First-principles data

(21-30)-plane 180° domain wall of wz-BeO, an IDB* broken by a kink at every 2.5 cells, which steps forward by shifting these kinks along, with both directions across the polar axis strained by +2% by HSE06 on r²SCAN+rVV10 geometries (remark: not checked against measurements) => wall energy 212.9 mJ/m², energy barrier for domain-wall motion by one step, per unit area 175.9 mJ/m²
180° wall with an (010) wall plane in the polar o-phase (Pca2_1) of ZrO2, unflipped tetragonal pattern, in-register polar layers, under -1.5% (a) and 0% (b) strain orthogonal to the polar axis by DFT-PBEsol (remark: not checked against measurements; the cell's two walls differ) => wall energy 301.1 mJ/m², coherent domain-wall motion barrier per step, with O kept in its cation tetrahedron 35.5 mJ/m²
(21-30)-plane 180° domain wall of wz-CdS, IDB* with kinks 2.5 u.c. apart, migration step = shift of the existing kinks by HSE06 on r²SCAN+rVV10 geometries (remark: not checked against measurements) => wall energy 107.2 mJ/m², energy barrier for domain-wall motion by one step, per unit area 62.5 mJ/m²
(11-20)-plane 180° domain wall of wz-AlP, armchair domain wall between opposite polarities, +3% biaxial strain transverse to the polar axis by DFT-PBEsol (remark: not checked against measurements) => wall energy 182.1 mJ/m², energy barrier for domain-wall motion by one step, per unit area 195.4 mJ/m², domain-to-domain polarization change, ΔP 172.6 μC/cm²
head-to-tail 90° (011) wall in oIII-phase (Pca21) Zr0.75Hf0.25O2, a twin that exchanges b and c, by the operation (-a,c,b), cations ordered with one Hf in each 12-atom cell by r²SCAN+rVV10 (remark: not checked against measurements) => wall energy 546.6 mJ/m², coherent domain-wall motion barrier per step, with O kept in its cation tetrahedron 145.2 mJ/m², lattice depinning field of a rigid domain wall at 0 K for the path keeping oxygen in its cation tetrahedron 9.1 MV/cm, change in polarization across the wall, with oxygen staying in its cation tetrahedron 76.4 μC/cm², expansion across the domain wall 7 pm
180° wall with an (010) wall plane in the polar o-phase (Pca2_1) of Hf0.750Ce0.250O2, inverted tetragonal order, polar layers lined up across the wall, wall region of Pbca type, single disorder realization, 168 sites by r²SCAN+rVV10 (remark: not checked against measurements) => wall energy -17 mJ/m², mean barrier for the wall to move one step, held flat (with oxygen crossing the cation plane) 363 mJ/m²
(21-30)-plane 180° domain wall of wz-GaN, an IDB* broken by a kink at every 2.5 cells, which steps forward by shifting these kinks along, with both directions across the polar axis strained by +5% by HSE06 on r²SCAN+rVV10 geometries (remark: not checked against measurements) => wall energy 260.4 mJ/m², energy barrier for domain-wall motion by one step, per unit area 150.2 mJ/m²
(10-10)-plane 180° domain wall of wz-Al0.833B0.167N, inversion boundary IDB* with zigzag structure, one sample of random alloy disorder on 216 sites by LDA on r²SCAN+rVV10 geometries (remark: not checked against measurements) => wall energy 265 mJ/m², mean Eb for domain wall motion by one step, wall kept flat 474 mJ/m²
(10-10)-plane 180° domain wall of wz-Ga0.870Sc0.130N, inversion boundary IDB* with zigzag structure, one sample of random alloy disorder on 216 sites by r²SCAN on r²SCAN+rVV10 geometries (remark: not checked against measurements) => wall energy 260 mJ/m², mean Eb for domain wall motion by one step, wall kept flat 498 mJ/m²
(10-10)-plane 180° domain wall of wz-Al0.833Yb0.167N, inversion boundary IDB* with zigzag structure, one sample of random alloy disorder on 216 sites by HSE06 on r²SCAN+rVV10 geometries (remark: not checked against measurements) => wall energy 190 mJ/m², mean Eb for domain wall motion by one step, wall kept flat 488 mJ/m²
the 180° domain wall on (10-10) in wurtzite ZnO, the zigzag inversion boundary IDB*, at -3% biaxial strain across the polar axis by DFT-PBEsol (remark: not checked against measurements) => wall energy 194.4 mJ/m², energy barrier for domain-wall motion by one step, per unit area 343.4 mJ/m², domain-to-domain polarization change, ΔP 197.4 μC/cm²
(11-20)-plane 180° domain wall of wz-Al0.833Yb0.167N, armchair inversion domain boundary, single random configuration of 240 sites by HSE06 on r²SCAN+rVV10 geometries (remark: not checked against measurements) => wall energy 252 mJ/m², mean Eb for domain wall motion by one step, wall kept flat 250 mJ/m²
the 180° domain wall on (100) in polar orthorhombic (Pca21) Hf0.5Zr0.5O2, with the tetragonal pattern kept and the polar layers in register, cations ordered in planes that alternate along c, at +1% biaxial strain across the polar axis by DFT-PBEsol (remark: not checked against measurements) => wall energy 199.4 mJ/m², coherent domain-wall motion barrier per step, with O kept in its cation tetrahedron 114.7 mJ/m², change in polarization across the wall, with oxygen staying in its cation tetrahedron 101.8 μC/cm²
the 180° domain wall on (010) in polar orthorhombic (Pca21) HfO2, with the tetragonal pattern reversed and the polar layers shifted by half a cell, strained across the polar axis by 0% along a and -3% along b by HSE06 on r²SCAN+rVV10 geometries (remark: not checked against measurements; a lower form on the path isn't counted) => wall energy 341.6 mJ/m², coherent domain-wall motion barrier per step, with O kept in its cation tetrahedron 577.2 mJ/m²
(10-10)-plane 180° domain wall of wz-CuI, IDB* polarity boundary, zigzag orientation by DFT-PBEsol (remark: not checked against measurements; sensitive to the k-mesh; a lower form on the path isn't counted) => wall energy -16.2 mJ/m²
(21-30)-plane 180° domain wall of wz-Al0.250Ga0.750N, IDB* model, kink interval 2½ cells, step mechanism: kink motion, random configurations: 1, sites: 216 by HSE06 on r²SCAN+rVV10 geometries (remark: not checked against measurements) => wall energy 354 mJ/m²
(10-10)-plane 180° domain wall of wz-LiI, zigzag inversion domain boundary of IDB* type, (0001) biaxial strain of -3% by DFT (r2SCAN) (remark: not checked against measurements) => wall energy 30.6 mJ/m², energy barrier for domain-wall motion by one step, per unit area 76.7 mJ/m², domain-to-domain polarization change, ΔP 48.6 μC/cm²
(10-10)-plane 180° domain wall of wz-Al0.500Mg0.250Ti0.250N, inversion boundary IDB* with zigzag structure, one sample of random alloy disorder on 216 sites by HSE06 on r²SCAN+rVV10 geometries (remark: not checked against measurements) => wall energy 157 mJ/m², mean Eb for domain wall motion by one step, wall kept flat 273 mJ/m²
(21-30)-plane 180° domain wall of wz-BN, an IDB* broken by a kink at every 2.5 cells, which steps forward by shifting these kinks along, with both directions across the polar axis strained by -4% by LDA on r²SCAN+rVV10 geometries (remark: not checked against measurements) => wall energy 1172.9 mJ/m², energy barrier for domain-wall motion by one step, per unit area 732.0 mJ/m²
the 180° domain wall on (21-30) in wurtzite Al0.500Sc0.500N, an IDB* with a kink every 2½ cells, whose step moves those kinks, one random arrangement of 216 sites by r²SCAN on r²SCAN+rVV10 geometries (remark: not checked against measurements) => wall energy 162 mJ/m²
180° wall with an (010) wall plane in the polar o-phase (Pca2_1) of Hf0.929Ti0.071O2, inverted tetragonal order, polar layers lined up across the wall, wall region of Pbca type, single disorder realization, 168 sites by LDA on r²SCAN+rVV10 geometries (remark: not checked against measurements) => wall energy -35 mJ/m², mean barrier for the wall to move one step, held flat (with oxygen crossing the cation plane) 247 mJ/m²
(10-10)-plane 180° domain wall of wz-Ga0.750La0.250N, inversion boundary IDB* with zigzag structure, one sample of random alloy disorder on 216 sites by PBEsol on r²SCAN+rVV10 geometries (remark: not checked against measurements; the walls aren't all flat) => wall energy 90 mJ/m², mean Eb for domain wall motion by one step, wall kept flat 375 mJ/m²
(31-40)-plane 180° domain wall of wz-CuBr, an IDB* broken by a kink at every 3.5 cells, which steps forward by shifting these kinks along, with both directions across the polar axis strained by +3% by LDA on r²SCAN+rVV10 geometries (remark: not checked against measurements) => wall energy 26.4 mJ/m², energy barrier for domain-wall motion by one step, per unit area 28.3 mJ/m²
(100) boundary between ferroelectric domains with polarizations 180° apart in tetragonal Pb0.833Ca0.167TiO3, a random 180-site arrangement, no configurational averaging by r²SCAN+rVV10 (remark: not checked against measurements) => wall energy 237 mJ/m², mean Eb for domain wall motion by one step, wall kept flat 176 mJ/m²